Simulation summary

DFT-PBEsol gives trigonal InGa₂Bi₃ in No. 156 (ε_biax = -0.8% in the (0001) plane) an a of 4.524 angstrom, a lattice constant c of 11.32 angstrom, a ρ_calc of 7.293 g/cm^3, an average nearest-neighbour interatomic distance of 2.764 angstrom, a shortest Bi–X distance (X in the first shell) of 2.736 angstrom and a maximum first-shell bond length around bismuth of 2.898 angstrom.
DFT-PBEsol predicts that rhombohedral ordered Hf₀.₄Zr₀.₆N in No. 166 has an a of 3.197 angstrom, a lattice constant c of 39.38 angstrom, a ρ_calc of 10.01 g/cm^3 and an average nearest-neighbour interatomic distance of 2.248 angstrom.
DFT-PBE gives tetragonal Cs₂ZrF₄Br₂ in No. 123 an a of 4.518 angstrom, a lattice constant c of 12.34 angstrom, a ρ_calc of 3.910 g/cm^3 and an average nearest-neighbour interatomic distance of 2.630 angstrom.
DFT-r2SCAN gives monoclinic NaFeSn₂O₆ in No. 15 (opposite spins on successive (001) layers) an a of 11.47 angstrom, a cell length b of 8.983 angstrom, a lattice constant c of 5.795 angstrom, a ρ_calc of 4.944 g/cm^3 and an average nearest-neighbour interatomic distance of 2.018 angstrom.
DFT-PBE gives rhombohedral HoFe₃Si₇ in No. 167 an a of 7.341 angstrom and a lattice constant c of 19.13 angstrom.
DFT-PBEsol predicts that orthorhombic InGaAlN₃ in No. 36 (at 5 gigapascals) has an a of 3.226 angstrom, a cell length b of 16.92 angstrom, a lattice constant c of 5.259 angstrom, a ρ_calc of 5.865 g/cm^3, an average nearest-neighbour interatomic distance of 1.919 angstrom and a shortest Al–X distance (X in the first shell) of 1.862 angstrom.
DFT-PBE predicts that rhombohedral ordered Cd₀.₅Zn₀.₅SnO₃ in No. 146 has an a of 5.478 angstrom, a lattice constant c of 14.70 angstrom, a ρ_calc of 6.665 g/cm^3 and an average nearest-neighbour interatomic distance of 2.088 angstrom.
DFT-PBEsol predicts that TaNbC2 in R-3m has an a of 3.142 angstrom, a lattice constant c of 15.41 angstrom, a ρ_calc of 11.26 g/cm^3, an average nearest-neighbour interatomic distance of 2.217 angstrom, a shortest Nb–X distance (X in the first shell) of 2.233 angstrom and a maximum first-shell bond length around niobium of 2.233 angstrom.
DFT-PBE gives triclinic BiSbAs₂O₁₀ in No. 2 (ε_biax = -1% in the (100) plane) an a of 5.547 angstrom, a cell length b of 5.708 angstrom, a lattice constant c of 7.325 angstrom, a ρ_calc of 5.197 g/cm^3, an average nearest-neighbour interatomic distance of 1.798 angstrom and a shortest Bi–X distance (X in the first shell) of 2.068 angstrom.
PBE+D3(BJ) gives orthorhombic NbMo₃S₈ in No. 44 an a of 3.192 angstrom, a cell length b of 23.85 angstrom, a lattice constant c of 5.531 angstrom, a ρ_calc of 5.026 g/cm^3, an average nearest-neighbour interatomic distance of 2.409 angstrom and a shortest Nb–X distance (X in the first shell) of 2.435 angstrom.
r2SCAN+D3(BJ) predicts that trigonal ZrSnSSe₃ in No. 156 (ε_biax = +2.4% in the (0001) plane) has an a of 3.866 angstrom, a lattice constant c of 12.08 angstrom, a ρ_calc of 5.088 g/cm^3, an average nearest-neighbour interatomic distance of 2.679 angstrom, a shortest Se–X distance (X in the first shell) of 2.723 angstrom and a maximum first-shell bond length around selenium of 2.724 angstrom.
PBE+D3(BJ) gives trigonal ordered In₀.₅Ga₀.₅S₀.₅Se₀.₅ in No. 164 (ε_biax = +1.2% in the (0001) plane) an a of 3.845 angstrom, a lattice constant c of 16.02 angstrom, a ρ_calc of 4.785 g/cm^3, an average nearest-neighbour interatomic distance of 2.522 angstrom, a shortest In–X distance (X in the first shell) of 2.620 angstrom and a maximum first-shell bond length around indium of 2.626 angstrom.